Simulation summary

## ZrPt2S2Se4 in Cm, Sb substituting for S (next to 1 Pt and 2 Zr), 8.33% Sb
r2SCAN+D3(BJ) results
calculated HOMO-LUMO gap: 0.180 eV

## ZrSn2SSe5 in Cm
LDA results
calculated HOMO-LUMO gap: 0.000 eV

## PbGe2Br6 in R-3m, #166, neutral interstitial Li, 36-atom supercell
r2SCANh results
calculated HOMO-LUMO gap: 0.000 eV

## CsKNa2Te2 in C2/m, Pb substituting for Na, 1 in 8
DD-r2SCANH results
calculated HOMO-LUMO gap: 2.156 eV
total spin magnetic moment of the cell: 1 μ_B
highest spin moment of any atom: 0.294 μ_B

## Pb6SnS7 in Immm, neutral Pb vacancy (site 3 of 3), 28-atom cell
GGA-PBEsol results
remark: doubtful: it relaxed to a cell whose proportions differ from the given one's by over 8%
calculated HOMO-LUMO gap: 0.072 eV

## HfTi2Zn3 in P4/mmm, neutral Zn-on-Ti antisite, 24-atom cell
r²SCAN results
calculated HOMO-LUMO gap: 0.000 eV

## HfPdSi in Pnma, #62, Nb substitutional on Hf, site fraction 1/8
HSE results
calculated HOMO-LUMO gap: 0.000 eV

## MoO3-II in P21/m, #11, Ag substitutional on Mo, site fraction 1/8
r2SCAN+rVV10 results
remark: doubtful
calculated HOMO-LUMO gap: 0.514 eV

## Ga3Al5N7P in P3m1, #156
HISS results
calculated HOMO-LUMO gap: 0.000 eV

## rock-salt SnTe in Fm-3m, Pd substituting for Sn, 1 in 16
r²SCAN results
calculated HOMO-LUMO gap: 0.000 eV

## Hg7Se3Te4 in Cm, neutral Hg vacancy (site 4 of 7), 42-atom cell
r²SCAN results
calculated HOMO-LUMO gap: 0.000 eV

## In6N2PAs3 in P1, #1, neutral P antisite on the As site (site 2 of 3), 24-atom supercell
HISS results
calculated HOMO-LUMO gap: 0.174 eV

## SbSBr in Pnma, #62, neutral S antisite on the Sb site, 24-atom supercell
HSE06+D3(BJ) results
calculated HOMO-LUMO gap: 0.813 eV
total spin magnetic moment of the cell: 1 μ_B
highest spin moment of any atom: 0.286 μ_B

## In5AlAs4Sb2 in P1, Sn substituting for Sb (next to 1 Al and 3 In), 1 in 4
LDA results
calculated HOMO-LUMO gap: 0.000 eV

## Hf2TiN2O3 in Amm2, #38, neutral vacancy on the Hf sublattice (site 1 of 3), 48-atom supercell
r2SCAN+rVV10 results
calculated HOMO-LUMO gap: 0.769 eV

## hexagonal GaP, Co substitutional on Ga, site fraction 1/18
HSE results
calculated HOMO-LUMO gap: 0.000 eV
total spin magnetic moment of the cell: 2 μ_B
highest spin moment of any atom: 2.180 μ_B